Y-doped wurtzite Ga$_{0.75}$Sc$_{0.25}$N with Y on 8.33% of cation sites, stress-free, single Ga$_{32}$Sc$_{12}$Y$_{4}$N$_{48}$ special quasirandom structure, collective polarization reversal through the hexagonal-BN-like intermediate by r2SCAN+rVV10 → volume per cation site (at the transition state) 24.06 Å³, c/a ratio (at the transition state) 1.326, theoretical band gap (at the transition state) 1.8 eV